DFT results

Task: estimate the r²SCAN+rVV10 result for PtGe$_{7}$Te$_{16}$ (#82).
Answer: density 5.97 g/cm³, energy above competing phases 97 meV/atom, cohesive energy 3.11 eV/atom and states at Fermi level 0.17 per eV per atom